Sc4Ag2PdAl in R-3m / PBEsol / mean density of states in a window of roughly ±0.2 eV centred on E$_F$: 0.791 states/eV per atom / Voigt–Reuss–Hill shear modulus: 35.69 GPa / Hill-averaged Young's modulus: 95.26 GPa / single-crystal elastic constant C11: 151.9 GPa / single-crystal elastic constant C12: 79.03 GPa / single-crystal elastic constant C13: 56.71 GPa
Ir2 Mg1 Pb2 in Pmmn / HSE06 / mean density of states in a window of roughly ±0.2 eV centred on E$_F$: 0.344 states/eV per atom
FeB-type TiSi in Pnma, +1.5% shear strain between [010] and [001] / HSE06 / mean density of states in a window of roughly ±0.2 eV centred on E$_F$: 0.197 states/eV per atom / ΔE vs. the undeformed cell: 1.072 meV/atom / σ$_{shear}$: 1.567 GPa
Ge2 Pd2 Y1 in P4/nmm / HSE06 / mean density of states in a window of roughly ±0.2 eV centred on E$_F$: 0.399 states/eV per atom
CsCl-type cobalt monosilicide in Pm$\bar{3}$m / PBEsol / mean density of states in a window of roughly ±0.2 eV centred on E$_F$: 0.901 states/eV per atom / ⟨v$_F$⟩: 2.449 10⁵ m/s / DOS spin polarization near E$_F$: -54.28 % / maximum site-projected spin moment: 0.473 μ_B
Mo3Ru3AgAl in Pmm2, +4.5% shear strain between [010] and [001] / HSE06 (remark: doubtful: this method may have relaxed the cell to another structure than the given one) / mean density of states in a window of roughly ±0.2 eV centred on E$_F$: 0.463 states/eV per atom / ΔE vs. the undeformed cell: -4.055 meV/atom / σ$_{shear}$: 0.464 GPa
Ag1 Cu2 in P6$_3$/mmc / LDA (VWN) / mean density of states in a window of roughly ±0.2 eV centred on E$_F$: 0.263 states/eV per atom
Fe3 Hf4 Rh1 in Pmmm / r2SCAN / mean density of states in a window of roughly ±0.2 eV centred on E$_F$: 0.510 states/eV per atom / DOS spin polarization near E$_F$: 51.19 % / maximum site-projected spin moment: 1.044 μ_B
La1 Pt2 Zn2 in P4/mmm / optPBE-vdW / mean density of states in a window of roughly ±0.2 eV centred on E$_F$: 0.502 states/eV per atom
Ge2 Ni1 Pd1 Si2 Zr4 in Cm / r2SCAN / mean density of states in a window of roughly ±0.2 eV centred on E$_F$: 0.457 states/eV per atom
Hf2Ti3N5 in I4/mmm / PBEsol / mean density of states in a window of roughly ±0.2 eV centred on E$_F$: 0.381 states/eV per atom
Co2 Pt1 Si4 W2 in P3m1 / r2SCAN / mean density of states in a window of roughly ±0.2 eV centred on E$_F$: 0.497 states/eV per atom / Voigt–Reuss–Hill shear modulus: 57.07 GPa / Hill-averaged Young's modulus: 157.2 GPa / single-crystal elastic constant C11: 285.9 GPa / single-crystal elastic constant C12: 169.8 GPa / single-crystal elastic constant C13: 178.0 GPa
N2 Na2 Ti1 in P$\bar{3}$m1 / r2SCAN / mean density of states in a window of roughly ±0.2 eV centred on E$_F$: 0.245 states/eV per atom / Voigt–Reuss–Hill shear modulus: 20.65 GPa / Hill-averaged Young's modulus: 53.78 GPa / single-crystal elastic constant C11: 189.6 GPa / single-crystal elastic constant C12: 49.04 GPa / single-crystal elastic constant C13: 6.40 GPa
Ba1 Pd2 Sb2 Zr1 in P$\bar{3}$m1, +1.5% equibiaxial strain in (0001) / HSE06 / mean density of states in a window of roughly ±0.2 eV centred on E$_F$: 0.263 states/eV per atom
Cu6 Ni1 in C2/m, +1.5% [010] uniaxial strain / r2SCAN+rVV10 / mean density of states in a window of roughly ±0.2 eV centred on E$_F$: 0.406 states/eV per atom / ΔE vs. the undeformed cell: 1.074 meV/atom / σ (uniaxial, tension positive): 1.962 GPa
Bi1 In2 Se1 in R$\bar{3}$m / LDA (remark: doubtful) / mean density of states in a window of roughly ±0.2 eV centred on E$_F$: 0.375 states/eV per atom
Cu6InGe in P4/mmm / LDA / mean density of states in a window of roughly ±0.2 eV centred on E$_F$: 0.294 states/eV per atom
Co4 Ga3 Pb1 in P4/mmm, constrained to the Co$_4$Ga$_3$Ge lattice / PBEsol / mean density of states in a window of roughly ±0.2 eV centred on E$_F$: 0.625 states/eV per atom / DOS spin polarization near E$_F$: 4.47 % / maximum site-projected spin moment: 0.442 μ_B / magneto-crystalline anisotropy energy per atom (positive values indicate an easy axis): -0.019 meV/atom / MAE per unit volume (positive for easy-axis anisotropy): -0.257 MJ/m³ / orbital moment m$_{orb}$ of the most strongly magnetic element: 0.020 μ_B
Ag1 In5 in Cmmm, (100) in-plane biaxial strain of +1.6%, no out-of-plane cell relaxation / vdW-DF-cx / mean density of states in a window of roughly ±0.2 eV centred on E$_F$: 0.449 states/eV per atom
Co2NiPd in P4/nmm / LDA / mean density of states in a window of roughly ±0.2 eV centred on E$_F$: 1.088 states/eV per atom / DOS spin polarization near E$_F$: -66.09 % / Voigt–Reuss–Hill shear modulus: 111.1 GPa / Hill-averaged Young's modulus: 290.1 GPa / single-crystal elastic constant C11: 432.2 GPa / single-crystal elastic constant C12: 115.2 GPa
Ga2 La1 Zn4 in Cmmm, pressurized to 5 GPa / PBEsol / mean density of states in a window of roughly ±0.2 eV centred on E$_F$: 0.295 states/eV per atom / Voigt–Reuss–Hill shear modulus: 50.32 GPa / Hill-averaged Young's modulus: 130.3 GPa / Hill-averaged Poisson ratio: 0.295 / isotropic aggregate V$_P$: 4.742 km/s / transverse wave speed c$_T$ in a polycrystalline solid: 2.556 km/s
Au3 Mg1 in I4/mmm / PBEsol / mean density of states in a window of roughly ±0.2 eV centred on E$_F$: 0.299 states/eV per atom / ⟨v$_F$⟩: 11.26 10⁵ m/s
Ti3FeTe6 in R-3 / r2SCAN / mean density of states in a window of roughly ±0.2 eV centred on E$_F$: 0.646 states/eV per atom / Voigt–Reuss–Hill shear modulus: 44.09 GPa / Hill-averaged Young's modulus: 105.3 GPa / single-crystal elastic constant C11: 106.5 GPa / single-crystal elastic constant C12: 26.07 GPa / single-crystal elastic constant C13: 37.42 GPa
Ag4 In1 Sb2 Sn1 in P$\bar{4}$m2 / HSEsol / mean density of states in a window of roughly ±0.2 eV centred on E$_F$: 0.271 states/eV per atom
Cr3 Ga1 Rh1 V3 in R3, constrained to the V$_3$Mo$_3$RhGa lattice / optB86b-vdW (remark: doubtful) / mean density of states in a window of roughly ±0.2 eV centred on E$_F$: 1.144 states/eV per atom / DOS spin polarization near E$_F$: -0.23 % / maximum site-projected spin moment: 1.330 μ_B
Se1 V2 in P4/nmm, +2.4% [001] uniaxial strain / LDA (VWN) / mean density of states in a window of roughly ±0.2 eV centred on E$_F$: 0.859 states/eV per atom
Ru3Ni3Ge2Si2 in Cm / MS-PBEl / mean density of states in a window of roughly ±0.2 eV centred on E$_F$: 0.664 states/eV per atom
Fe7 Ru1 in Fm$\bar{3}$m / r2SCAN+rVV10 (remark: doubtful: the average over energy may be far from the value at the Fermi level itself, and can even change the other way) / mean density of states in a window of roughly ±0.2 eV centred on E$_F$: 0.818 states/eV per atom
Bi2 Mg1 Sn1 in P4/mmm, constrained to the CdSnBi$_2$ lattice / r2SCAN (remark: doubtful) / mean density of states in a window of roughly ±0.2 eV centred on E$_F$: 0.497 states/eV per atom / ⟨v$_F$⟩: 7.844 10⁵ m/s
C3 Si1 Sn4 in P$\bar{6}$m2 / LDA (remark: doubtful) / mean density of states in a window of roughly ±0.2 eV centred on E$_F$: 0.346 states/eV per atom
Co1 Ga1 Ru1 Ta1 in F$\bar{4}$3m / PBEsol+SOC / mean density of states in a window of roughly ±0.2 eV centred on E$_F$: 0.544 states/eV per atom / maximum site-projected spin moment: 0.778 μ_B / maximum absolute local orbital moment: 0.038 μ_B
As2 Bi1 Sn1 in R3m / LDA / mean density of states in a window of roughly ±0.2 eV centred on E$_F$: 0.432 states/eV per atom / ⟨v$_F$⟩: 7.826 10⁵ m/s